Crystal  Symmetry  Case  Method  CBM depth below vacuum [eV]
Ba2MgSi2O7  C2/c  (001) surface, ending in Ba over O, from the bulk band edges  DFT (r2SCAN)  1.16
LiNO3·3H2O  Cmcm  (110) surface, ending in H over OH, from the bulk band edges  hybrid DFT (HSE06)  2.22